Compound & Space group & System & Method & Remark & Result \\
\hline
CaSeO4 & Pbcn & - & DFT-r2SCAN & - & maximum directional lattice thermal conductivity at 300 K from the Boltzmann transport equation with r2SCAN 6.35 W/m-K \\
olivine-type Mg₂S₄Si & Pnma & - & r²SCAN+rVV10 & - & maximum directional lattice thermal conductivity at 300 K from the Boltzmann transport equation with r2SCAN 7.27 W/m-K \\
N₃PZn₂ & Cmc2₁ & - & DFT-r2SCAN & - & maximum directional lattice thermal conductivity at 300 K from the Boltzmann transport equation with r2SCAN 33.69 W/m-K \\
O₆SnTi₂ & P3̄1m & - & DFT-r2SCAN & - & maximum directional lattice thermal conductivity at 300 K from the Boltzmann transport equation with r2SCAN 7.98 W/m-K \\
AlO₃Si & P3̄1m & - & DFT-r2SCAN & - & maximum directional lattice thermal conductivity at 300 K from the Boltzmann transport equation with r2SCAN 93.58 W/m-K \\
Li₂SrSiO₄ (lithium strontium orthosilicate) & I4̄2m & - & DFT-r2SCAN & - & maximum directional lattice thermal conductivity at 300 K from the Boltzmann transport equation with r2SCAN 5.61 W/m-K \\
Se₄TeZn₅ & I4̄ & temperature: 300 & DFT-r2SCAN & - & maximum directional lattice thermal conductivity at 300 K from the Boltzmann transport equation with r2SCAN 12.84 W/m-K; isotropic average of the lattice thermal conductivity tensor at 300 K without isotopic disorder (phonon Boltzmann equation, r2SCAN meta-GGA) 13.06 W/m-K; fractional four-phonon contribution to the inverse lifetime of heat-carrying phonons at 300 K from Boltzmann transport theory at the r2SCAN level 14.1 %; phonon mean free path at 50% cumulative lattice thermal conductivity at 300 K (BTE, r2SCAN) 154.9 nm; κph,a (300 K, r2SCAN BTE) 12.84 W/m-K; κph(300 K) parallel to b from the Peierls–Boltzmann equation at the r²SCAN level 12.84 W/m-K \\
TiSn2O4 & P42/mbc & - & DFT-r2SCAN & - & maximum directional lattice thermal conductivity at 300 K from the Boltzmann transport equation with r2SCAN 5.74 W/m-K \\
CaO₆PtTe & P312 & - & DFT-r2SCAN & - & maximum directional lattice thermal conductivity at 300 K from the Boltzmann transport equation with r2SCAN 18.90 W/m-K \\
BaLa2ZnO5 & I4/mcm & - & DFT-r2SCAN & - & maximum directional lattice thermal conductivity at 300 K from the Boltzmann transport equation with r2SCAN 2.79 W/m-K \\
SmAlO3 & Pnma & - & DFT-r2SCAN & - & maximum directional lattice thermal conductivity at 300 K from the Boltzmann transport equation with r2SCAN 9.93 W/m-K \\
CuGa₅Te₈ & P4̄2m & - & DFT-r2SCAN & - & maximum directional lattice thermal conductivity at 300 K from the Boltzmann transport equation with r2SCAN 5.05 W/m-K \\
Mg3CdTe4 & P-4m2 & - & r²SCAN+rVV10 & - & maximum directional lattice thermal conductivity at 300 K from the Boltzmann transport equation with r2SCAN 6.60 W/m-K; isotope effect P = κ_pure/κ_nat − 1 on the lattice thermal conductivity at 300 K in vdW-corrected r2SCAN 2.5 % \\
Cu2ZnGeSeS3 & Cm & - & DFT-r2SCAN & - & maximum directional lattice thermal conductivity at 300 K from the Boltzmann transport equation with r2SCAN 8.36 W/m-K \\
MgS₄Zn₃ & P4̄3m & - & DFT-r2SCAN & - & maximum directional lattice thermal conductivity at 300 K from the Boltzmann transport equation with r2SCAN 18.99 W/m-K \\
CaGeO₃ (calcium metagermanate) & P1̄ & - & DFT-r2SCAN & - & maximum directional lattice thermal conductivity at 300 K from the Boltzmann transport equation with r2SCAN 2.48 W/m-K \\
Ca₂Mn₃O₈ & C2/m & temperature: 300 & DFT-r2SCAN & without scattering by spins & maximum directional lattice thermal conductivity at 300 K from the Boltzmann transport equation with r2SCAN 19.46 W/m-K; isotropic average of the lattice thermal conductivity tensor at 300 K without isotopic disorder (phonon Boltzmann equation, r2SCAN meta-GGA) 16.15 W/m-K; κph,a (300 K, r2SCAN BTE) 12.27 W/m-K; κph(300 K) parallel to b from the Peierls–Boltzmann equation at the r²SCAN level 16.74 W/m-K; lattice thermal conductivity along the c axis at 300 K (BTE, r2SCAN) 19.34 W/m-K \\
BeHgTe₂ & I4̄2d & - & DFT-r2SCAN & - & maximum directional lattice thermal conductivity at 300 K from the Boltzmann transport equation with r2SCAN 1.71 W/m-K \\
CaPb₃Te₄ & R3̄m & temperature: 300 & r²SCAN+rVV10 & - & maximum directional lattice thermal conductivity at 300 K from the Boltzmann transport equation with r2SCAN 1.05 W/m-K; isotropic average of the lattice thermal conductivity tensor at 300 K without isotopic disorder (phonon Boltzmann equation, r2SCAN meta-GGA) 1.04 W/m-K; fractional four-phonon contribution to the inverse lifetime of heat-carrying phonons at 300 K from Boltzmann transport theory at the r2SCAN level 14.5 %; phonon mean free path at 50% cumulative lattice thermal conductivity at 300 K (BTE, r2SCAN) 13.0 nm; κph,a (300 K, r2SCAN BTE) 1.03 W/m-K; κph(300 K) parallel to b from the Peierls–Boltzmann equation at the r²SCAN level 1.03 W/m-K \\
CaSiO₃ (calcium metasilicate) & C2/c & - & DFT-r2SCAN & - & maximum directional lattice thermal conductivity at 300 K from the Boltzmann transport equation with r2SCAN 5.67 W/m-K \\
Dy₃GaO₆ & Cmc2₁ & - & DFT-r2SCAN & - & maximum directional lattice thermal conductivity at 300 K from the Boltzmann transport equation with r2SCAN 7.29 W/m-K; r2SCAN isotope effect P = (κ_pure − κ_nat)/κ_nat on the lattice thermal conductivity at 300 K 0.26 % \\
Cu₂Ga₂STe₃ & C2 & - & DFT-r2SCAN & - & maximum directional lattice thermal conductivity at 300 K from the Boltzmann transport equation with r2SCAN 7.45 W/m-K \\
Ca₆O₈Zr & Fm3̄m & - & DFT-r2SCAN & - & maximum directional lattice thermal conductivity at 300 K from the Boltzmann transport equation with r2SCAN 7.49 W/m-K \\
zinc-blende ZnPo & - & - & DFT-r2SCAN & - & maximum directional lattice thermal conductivity at 300 K from the Boltzmann transport equation with r2SCAN 10.38 W/m-K \\